crystal, space group, system, method, Seebeck coefficient at 300 K and a hole concentration of 10¹⁹ cm⁻³ in the constant relaxation time approximation [μV K⁻¹], hole inertial (conductivity) effective mass at 300 K for p = 10¹⁹ cm⁻³ [m0], "hole Fermi-surface complexity factor (carrier density 10¹⁹ cm⁻³, T = 300 K)", maximum p-type power factor at 300 K (τ = 10 fs) [μW/(cm K²)], "(S²σ)_max for hole doping along the highest-PF axis (CRTA, τ = 10 fs, T = 300 K) [μW/(cm K²)]", p-type power factor anisotropy at 300 K (best-axis peak over worst-axis value at the same doping)
beryllia, Pnnm, "temperature: 300, bands: hse06, doping: 19", "Boltzmann transport at a constant relaxation time (r2SCAN's bands fitted to HSE06's, with spin-orbit coupling)", 362, 1.41, 1.3, 6.0, 11.5, 6.1
gamma-PdCl2, P21/c, "temperature: 300, bands: hse06, doping: 19", "Boltzmann transport at a constant relaxation time (r2SCAN's bands fitted to HSE06's, with spin-orbit coupling)", 352, 1.50, 1.0, 5.5, 7.5, 2.3